First-principles data

We ran SevenNet-l3i5+D3(BJ) (machine-learned potential) on Na$_2$TeF$_6$ (P$\bar{3}$1m) and found that its elastic tensor component C$_{44}$ is 28.70 GPa, its Poisson's ratio (Voigt–Reuss–Hill average) is 0.315, its speed of sound (longitudinal, polycrystalline) is 4.306 km/s, its v$_t$ (polycrystal) is 2.240 km/s and its Debye characteristic temperature from elastic data is 304.2 K. We ran PET-MAD-S 1.6 (machine-learned potential) on BaCuZnAl (R3m) and found that its elastic tensor component C$_{44}$ is 13.55 GPa, its Poisson's ratio (Voigt–Reuss–Hill average) is 0.287, its speed of sound (longitudinal, polycrystalline) is 3.999 km/s, its v$_t$ (polycrystal) is 2.186 km/s and its Debye characteristic temperature from elastic data is 250.6 K. When VMo2N3 (R32) is calculated with PET-MAD-S 1.6 (machine-learned potential), the elastic tensor component C$_{44}$ is 132.1 GPa, the Poisson's ratio (Voigt–Reuss–Hill average) is 0.266, the speed of sound (longitudinal, polycrystalline) is 7.511 km/s, the v$_t$ (polycrystal) is 4.240 km/s and the Debye characteristic temperature from elastic data is 660.9 K. When Nb$_2$AuC (R3m) is calculated with PET-OMAD-S (machine-learned potential), the elastic tensor component C$_{44}$ is 65.29 GPa, the Poisson's ratio (Voigt–Reuss–Hill average) is 0.344, the speed of sound (longitudinal, polycrystalline) is 4.944 km/s, the v$_t$ (polycrystal) is 2.409 km/s and the Debye characteristic temperature from elastic data is 329.9 K. We ran GGA-PBEsol on ordered GaP$_{0.5}$As$_{0.375}$Sb$_{0.125}$ (P3m1) and found that its elastic tensor component C$_{44}$ is 34.52 GPa, its Poisson's ratio (Voigt–Reuss–Hill average) is 0.250, its hardness (Vickers, empirical estimate) is 6.499 GPa, its speed of sound (longitudinal, polycrystalline) is 5.165 km/s, its v$_t$ (polycrystal) is 2.981 km/s and its Debye characteristic temperature from elastic data is 351.5 K. When WMoSi3C5 (R3m) is calculated with PET-OMat-S (machine-learned potential), the elastic tensor component C$_{44}$ is 61.68 GPa, the Poisson's ratio (Voigt–Reuss–Hill average) is 0.324, the speed of sound (longitudinal, polycrystalline) is 7.261 km/s, the v$_t$ (polycrystal) is 3.709 km/s and the Debye characteristic temperature from elastic data is 549.2 K. We ran GGA-PBEsol on AuCoTe$_2$ (P6$_3$/mmc) and found that its elastic tensor component C$_{44}$ is 9.10 GPa, its Poisson's ratio (Voigt–Reuss–Hill average) is 0.376, its speed of sound (longitudinal, polycrystalline) is 3.355 km/s, its v$_t$ (polycrystal) is 1.498 km/s and its Debye characteristic temperature from elastic data is 176.1 K. We ran HSE on ZrCu2Ga (Fm-3m) and found that its elastic tensor component C$_{44}$ is 65.61 GPa, its Poisson's ratio (Voigt–Reuss–Hill average) is 0.345, its speed of sound (longitudinal, polycrystalline) is 4.941 km/s, its v$_t$ (polycrystal) is 2.405 km/s and its Debye characteristic temperature from elastic data is 326.6 K. We ran PET-OMAD-S (machine-learned potential) on Mg3HgO4 (P3m1) and found that its elastic tensor component C$_{44}$ is 4.27 GPa, its Poisson's ratio (Voigt–Reuss–Hill average) is 0.438, its speed of sound (longitudinal, polycrystalline) is 4.851 km/s, its v$_t$ (polycrystal) is 1.612 km/s and its Debye characteristic temperature from elastic data is 231.5 K. We ran DFT-LDA on CsTlPb$_2$Cl$_6$ (R3) (remark: doubtful: it relaxed to a cell whose proportions differ from the given one's by over 8%) and found that its elastic tensor component C$_{44}$ is 1.51 GPa. When TaIrGe (F-43m) is calculated with GGA-PBEsol, the elastic tensor component C$_{44}$ is 101.2 GPa, the Poisson's ratio (Voigt–Reuss–Hill average) is 0.334, the speed of sound (longitudinal, polycrystalline) is 4.822 km/s, the v$_t$ (polycrystal) is 2.410 km/s and the Debye characteristic temperature from elastic data is 309.3 K. When Ga2AlB2Sb5 (R3m) is calculated with GGA-PBEsol, the elastic tensor component C$_{44}$ is 33.04 GPa, the Poisson's ratio (Voigt–Reuss–Hill average) is 0.257, the hardness (Vickers, empirical estimate) is 5.591 GPa, the speed of sound (longitudinal, polycrystalline) is 4.546 km/s, the v$_t$ (polycrystal) is 2.600 km/s and the Debye characteristic temperature from elastic data is 297.5 K.